Calculated properties

Calculations on Sr2Mn2OTe2F2 in I4/mmm with PBEsol+DMFT yield a maximum long-time d-shell magnetic moment in the paramagnetic phase of 4.790 Bohr magnetons and a maximum short-time (τ = 0) d-shell moment of 4.812 Bohr magnetons.
Calculations on Hf2ZrGa3Al6 in Fmmm (at a pressure of 6 GPa) with HISS+SOC yield a computed E_g of 0.0 eV.